Calculated properties

When Pd5Pt [No. 123] (on the lattice of Pd5Ni) is calculated with HSE06, the lowest optical phonon frequency at Γ (imaginary shown as negative) is 64.98 1/cm.
When As2Be2Sr [No. 139] is calculated with BEEF-vdW, the lowest optical phonon frequency at Γ (imaginary shown as negative) is 84.94 1/cm.
We ran HSE06 on nickel germanide [No. 198] and found that its lowest optical phonon frequency at Γ (imaginary shown as negative) is 79.02 1/cm.
When GdSbO4 [P2/c] is calculated with HSE06, the lowest optical phonon frequency at Γ (imaginary shown as negative) is 95.88 1/cm.
We ran r2SCAN on Cd3MoN4 [No. 31] and found that its lowest optical phonon frequency at Γ (imaginary shown as negative) is 63.07 1/cm.
We ran PBEsol on IrRuSe6Sr [No. 149] and found that its lowest optical phonon frequency at Γ (imaginary shown as negative) is -58.21 1/cm.
When Ta3W5 [Im-3m] is calculated with HSE06, the lowest optical phonon frequency at Γ (imaginary shown as negative) is 148.7 1/cm.
When Al4GaPdSc [No. 123] is calculated with PBEsol, the lowest optical phonon frequency at Γ (imaginary shown as negative) is 119.1 1/cm, the basal-plane ρe-ph at 300 K is 10.86 micro-ohm cm, the c-axis resistivity due to electron-phonon scattering at 300 K is 23.36 micro-ohm cm, the electron-phonon coupling constant λ is 0.309 and the 300 K electron mean free path is 11.67 nm.
We ran PET-OMAD-S (machine-learned potential) on BiGaS3 [No. 11] and found that its lowest optical phonon frequency at Γ (imaginary shown as negative) is 30.76 1/cm.
We ran r2SCAN on CaWO4 [I41/a] and found that its lowest optical phonon frequency at Γ (imaginary shown as negative) is 84.70 1/cm, its average high-frequency dielectric constant is 3.605, its zero-frequency electronic refractive index (directional average) is 1.899 and its optical anisotropy Δn (ne − no) is 0.012. In experiments on it, the electronic permittivity is 3.65 (scheelite, in the basal plane), the refractive index is 1.92 (tetragonal, anisotropic) and the size of the birefringence is 0.017 (scheelite, single crystal, natural gem mineral).
We ran PBEsol on Cd5SSe5Zn [No. 146] (+1% biaxial strain in the (0001) plane, other dimensions held) and found that its lowest optical phonon frequency at Γ (imaginary shown as negative) is 37.69 1/cm.
When BLi2S4Sc [No. 82] is calculated with MACE-MPA-0+D3(BJ) (machine-learned potential), the lowest optical phonon frequency at Γ (imaginary shown as negative) is 99.44 1/cm.
When CdPb2SnTe4 [No. 99] is calculated with PET-OMat-S (machine-learned potential), the lowest optical phonon frequency at Γ (imaginary shown as negative) is -39.06 1/cm.
We ran PBEsol on Cd2S3Se2Zn3 [No. 160] and found that its lowest optical phonon frequency at Γ (imaginary shown as negative) is 30.27 1/cm.
When B2Nb4PSn [No. 187] is calculated with SevenNet-l3i5 (machine-learned potential), the lowest optical phonon frequency at Γ (imaginary shown as negative) is 76.84 1/cm.
We ran r2SCAN+D3(BJ) on ordered PtSe1.2Te0.8 [No. 156] (at 1.5 GPa) and found that its lowest optical phonon frequency at Γ (imaginary shown as negative) is 24.88 1/cm.